A Ga atom (bonded to 5 O at 1.85 to 1.98 Å) in amorphous Ga2O3 (defect-free, quenched sample 2) was studied in DFT (r2SCAN) (remark: such values missed their lab check; a learned potential made the glass), where its ⁷¹Ga QCC (C_Q) equals -6.4 MHz and its asymmetry parameter of the nuclear quadrupole interaction equals 0.58. a substitutional Ni atom in the topmost atomic layer of the stepped Ru(10-15) surface was studied in r2SCAN+rVV10 on rescaled rev-vdW-DF2 geometries (remark: the same calculation in rev-vdW-DF2 missed its lab check on pure metals), where its E_f(Ni_Ru) referenced to solid Ru and FM bulk Ni equals -0.19 eV and its segregation energy ΔE_seg referenced to a like site 3.9 Å beneath the surface (negative values favour this site) equals -0.62 eV. the reaction Al(N(CH3)2)Br2* → Al(N(CH3)2)Br* + Br* on Al-terminated Al3Ti(110) was studied in rev-vdW-DF2, where its Al-Br bond length in the transition state (breaking bond) equals 3.27 angstrom, its magnitude of the imaginary frequency at the transition state in the rigid-slab approximation equals 37 cm-1, its q_Bader(ads) at the TS equals -1.31 e and its ZPE correction to the forward barrier equals -0.01 eV. Within hybrid DFT (HSE06), a Fe_Al center in alpha-aluminum oxide [R-3c] (charge +1, spin 1, about C1 symmetry, nucleus: O with 3 Al at 1.89 to 2.01 Å and 1 Fe at 1.91 Å, 1.91 Å from the atom with the most spin) is found to have a ¹⁷O hyperfine coupling (A_xx + A_yy + A_zz)/3 of -0.30 MHz, an anisotropic part b of the ¹⁷O hyperfine interaction (A∥ = a_iso + 2b) of 3.45 MHz, a C_Q(¹⁷O) of -4.30 MHz, a nuclear quadrupole coupling asymmetry η of 0.78, an integrated spin magnetization in the atom's Voronoi volume of -0.015 electrons and a p-orbital spin population in the atom's PAW sphere of -0.018 electrons. a single Mo atom on free-standing graphene with a six-atom hole (one ring) (relaxed adsorption geometry) was studied in r2SCAN+rVV10 (remark: this method missed its lab check), where its distance from the sheet's mid-plane equals 0.00 angstrom. Within r2SCAN ΔSCF on r2SCAN+rVV10 geometries, a surface Hf atom (bonded to 6 O, and to F of the adsorbate; 1.6 Å below the adsorbate-free surface's top heavy atom; one of 2 alike) beside intact adsorbed HfF4 on HfO2(-111) (monoclinic, hydroxylated, 2.3 terminal OH nm⁻² + 2.3 bridging OH nm⁻²) (coverage = 0.76/nm2) (remark: its lab check passed, but had no case like this; less sure for a transition metal in a compound) is found to have a Hf 4f7/2 relative binding energy (substrate line set to zero) of 0.26 eV, a ΔBE_initial(Hf 4f7/2) vs. substrate peak of 0.05 eV and a final-state component of the Hf 4f7/2 CLS (referenced to the substrate line) of 0.21 eV. Within PBE0-D3(BJ)//ωB97X-D3(BJ), the gas-phase dissociative ionization e⁻ + AlCl(NEt2) → Al(NEt2) + Cl⁺ + 2 e⁻ (remark: not checked against measurements) is found to have a 0 K thermochemical threshold energy of 16.41 eV. Within r2SCAN+rVV10, one He atom in a-SiO2 with OH:Si = 1:6 (Si36O75H6 cell) (bottleneck of one cell, ring = 7 Si + 7 O, d(bottleneck center–nearest atom) = 2.19 Å in the unperturbed host, guest–host d_min = 2.42 Å for He···O) (remark: the glass is a bond-switching model) is found to have a length of the activated jump of 4.4 angstrom, a greatest start-to-end displacement of an atom of the glass matrix in the activated hop of 0.1 angstrom, an energy barrier for that single jump from its higher-energy side at coarser settings of 0.09 eV and a barrier height of that single hop above the lower of its two minima, at coarser numerical settings of 0.20 eV. Within ωB97M-V//PBE0-D3(BJ), the gas-phase reaction HfCl3(OtBu) → HfCl3 + OtBu (remark: not checked against measurements) is found to have a bond-breaking enthalpy at 298 K of 523.1 kJ/mol, a ΔG_rxn at 298 K and 1 bar of 470 kJ/mol, a ΔG_rxn at 500 K and 1 bar of 432 kJ/mol and a ΔG_rxn at 700 K and 1 bar of 394 kJ/mol. The reaction [C4H12NSi]* + Ru(C6H6)(chd) → [C4H12NSi]Ru(C6H6)* + chd (Ru(C6H6)(chd) = (benzene)(1,3-cyclohexadiene)ruthenium) at a full inhibitor layer of bis(dimethylamino)dimethylsilane (bound by SiMe2(NMe2)2 + H* → SiC4H12N* + C2H7N; 0.7 per nm²) on methylated amorphous SiO2 (a model of SiOCH), with 2.8 Si-CH3 and 1.4 OH per nm² (1.45 nm² cell, gas at 10 Pa) was studied in transition-state theory on rev-vdW-DF2//r2SCAN+rVV10 (remark: not checked against measurements; from a constrained structure, not a true saddle; one patch of a glass that a learned potential made; the products lie above the transition state; the slab may have a lower form; with estimated vibrations), where its log10 of the net rate per site in s⁻¹ at 150 °C, ignoring competing reactions equals -24.3, its log10 of the net rate per site in s⁻¹ at 250 °C, ignoring competing reactions equals -20.0 and its log10 of the net rate per site in s⁻¹ at 350 °C, ignoring competing reactions equals -17.2. Ru adatom on free-standing single-layer hexagonal BN with a four-atom vacancy (one N plus its three nearest neighbours) and 6 O-substituted rim atoms was studied in RPBE on r2SCAN+rVV10 geometries (remark: the same calculation in r2SCAN+rVV10 missed its lab check), where its E_sheet + E_free atom − E_sheet+atom at the most stable site equals 0.24 eV and its lowest-energy-site energy with respect to an adatom on the pristine monolayer equals 0.10 eV. Within ωB97X-D3(BJ), gaseous YCl3(NH3)⁻ (doublet, anion of: amminetrichloroyttrium) is found to have a Hirshfeld charge of the yttrium atom of 0.13 e, a net charge on each Cl atom from Hirshfeld population analysis of -0.41 e, a Hirshfeld fragment charge of the coordinated ammonia molecule of 0.10 e, a Hirshfeld atomic spin population of yttrium of 0.83, a Hirshfeld spin population on each Cl atom of 0.02 and an integrated Hirshfeld spin density on the NH₃ ligand of 0.12.